formula  space group  case  theory  quadrupole coupling eQVzz/h of ²⁷Al [MHz]  field-gradient asymmetry η  net spin on the atom (in its Voronoi cell) [electrons]  net s spin on the atom (in its PAW sphere) [electrons]  net p spin on the atom (in its PAW sphere) [electrons]  net d spin on the atom (in its PAW sphere) [electrons]
wurtzite AlN  P6_3mc  aluminum-site technetium, charge -1, spin 5/2, about C3v symmetry, nucleus: Al with 4 N at 1.85 to 1.90 Å, 3.07 Å from the atom with the most spin, mean of 3 alike  HSE  -3.85  0.51  0.022  0.001  0.003  0.005